With DFT (r2SCAN), we obtain for WRhNi2 (space group P4/mmm) (on the lattice of TaRhNi2) a second-order elastic constant C12 of 206.5 GPa, a second-order elastic constant C13 of 191.9 GPa, a second-order elastic constant C33 of 306.5 GPa, a second-order elastic constant C44 of 140.5 GPa, a maximum local spin moment of 0.427 Bohr magnetons and a νH of 0.337.

Calculations on Sc3CoGa3Ge2 (space group P-62m) (+0.75% uniaxial strain along [1-100]) with DFT (r2SCAN) yield a cell volume per atom of 16.7 Å³ per atom.

With DFT (r2SCAN), we obtain for PbCdSSe (space group Cm) a computed band gap Eg of 0.56 eV.

With r2SCAN+rVV10+SOC, we obtain for WCu6Al5 (space group Cmmm) a DOS within ~0.4 eV of EF of 0.347 states/eV per atom.

Calculations on Y2C3N6 (space group R-3c) (+3.6% biaxial strain in the (0001) plane) with DFT (PBEsol) yield a cell volume per atom of 16.9 Å³ per atom.

With MACE-MPA-0 (machine-learned potential), we obtain for AgGaSe2O8 (space group C2/m) a heat of formation of -0.96 eV per atom.

Calculations on Ni5PdSi3 (space group Amm2) with r2SCAN+rVV10 yield a heat of formation of -0.51 eV per atom.

With EAM (force field), we obtain for Pd4Ag5 (space group Immm) (-3% biaxial strain in the (100) plane) a cell volume per atom of 15.5 Å³ per atom.

Calculations on C3H3N7O3 (space group P-1) with HSE06+D3(BJ) (remark: doubtful) yield an electron effective mass of 7.21 m_e.

Calculations on LaCo2SiN (space group Cmcm) with DFT (PBEsol) yield a heat of formation of -0.83 eV per atom.

With PET-MAD-S 1.6 (machine-learned potential), we obtain for Cu2CdSnS4 (space group Pmm2) a heat of formation of -0.51 eV per atom.

With TPSSh, we obtain for ZnN6 (space group C2) a computed band gap Eg of 4.47 eV.

Calculations on CsInSe2 (space group C2/c) with DFT (r2SCAN) yield a bulk modulus K of 12 GPa.

With AM05, we obtain for SnGe5Se5Te (space group P2/m) a reflectance at 589 nm of 75.55 %, an index of refraction at 589 nm of 3.779, an extinction coefficient k at 589 nm of 6.243, an index of refraction at 193 nm of 1.389 and an extinction coefficient k at 193 nm of 1.629.

As measured, CoPt3 (Cu3Au type, Pm-3m) has an ordered moment of 1.64 μB (for Co, atomically ordered). Calculations on CoPt3 (space group C2/m) (spins parallel) with DFT (r2SCAN) yield a DOS within ~0.4 eV of EF of 0.908 states/eV per atom, a spin polarization around the Fermi energy of -34.04 % and a maximum local spin moment of 2.238 Bohr magnetons.

Calculations on Cu4ReTe3Se (space group Cm) with DFT (PBEsol) yield a heat of formation of 0.19 eV per atom.

With PET-MAD-S 1.6 (machine-learned potential), we obtain for KBiSn2O6 (space group R3) a cell volume per atom of 13.5 Å³ per atom.

Calculations on YGe3 (space group Cmcm) (+2% biaxial strain in the (100) plane, other dimensions held) with hybrid DFT (HSE06) yield a DOS within ~0.2 eV of EF of 0.302 states/eV per atom, a strain energy Es of 9.337 meV/atom and a mean in-plane stress (negative in compression) of 3.441 GPa.

Calculations on YLu2Au3 (space group P4/mmm) with WC+SOC yield a DOS within ~0.2 eV of EF of 0.513 states/eV per atom.

Calculations on W3MoSi8 (space group Cmmm) (+3.6% biaxial strain in the (010) plane, other dimensions held) with DFT (r2SCAN) yield a DOS within ~0.4 eV of EF of 0.122 states/eV per atom, a strain energy Es of 55.04 meV/atom and a mean in-plane stress (negative in compression) of 16.84 GPa.

With revTPSS, we obtain for CoRhCl6 (space group R-3) (at 12 GPa) a computed Eg^dir of 0.340 eV.

Calculations on MnIr3 (space group I4/mmm) (spins parallel) with DFT (r2SCAN) yield a magnetic moment per atom of 0.77 Bohr magnetons per atom.

With rVV10, we obtain for C2I4O2Pt2 (space group C2/c) (-0.75% biaxial strain in the (001) plane) a strain energy Es of 0.120 meV/atom and a mean in-plane stress (negative in compression) of -0.088 GPa.

Calculations on In7Te (space group Fm-3m) (+0.75% uniaxial strain along [110]) with r2SCAN+SOC yield a computed band gap Eg of 0.00 eV.

With rev-vdW-DF2, we obtain for HgF (space group I4/mmm) (at 1.5 GPa) a computed Eg^dir of 2.401 eV.

With DFT (r2SCAN), we obtain for RbCuGaF6 (space group P312) a spin polarization around the Fermi energy of -100 % and a maximum local spin moment of 0.778 Bohr magnetons.

Calculations on LiH3NBr (space group P2_1) with PBEsol+D3(BJ) (remark: doubtful: it includes the strain energy of another functional's geometry) yield a heat of formation of -0.90 eV per atom.

Calculations on Sn2As2Se (space group R-3m) with rev-vdW-DF2 yield a heat of formation of 0.04 eV per atom.

Calculations on MgBiF6 (space group C2/m) with r2SCAN+D4 yield a computed band gap Eg of 0.00 eV.

With MS1, we obtain for MgTl2P2 (space group P6_3/mmc) a heat of formation of -0.04 eV per atom.

Calculations on Zn5In2S8 (space group I-4m2) with DFT (PBEsol) yield a harmonic mean of the directional hole effective masses of 0.463 m_e, an isotropic shear modulus μ (Hill approximation) of 27.57 GPa, an E_VRH of 71.50 GPa, a second-order elastic constant C11 of 103.4 GPa and a second-order elastic constant C12 of 24.69 GPa.

With CHGNet 0.3.0 (machine-learned potential), we obtain for hexagonal Mn5Ge3 (space group P63/mcm) (-2.4% biaxial strain in the (0001) plane) a strain energy Es of 8.642 meV/atom and a mean in-plane stress (negative in compression) of -4.078 GPa.